First-principles data

According to PBEsol on r2SCAN geometries, Be substituting for Cu in amorphous Cu50Ta50 (averaged over sites) (remark: the same calculation in r2SCAN missed its lab check; a learned potential made the glass; only 2 sites gave a value; sites were chosen for an easy hop of the host's atom) has a vacancy-hop activation energy relative to Cu self-diffusion (migration barrier difference minus binding energy) of -0.03 eV.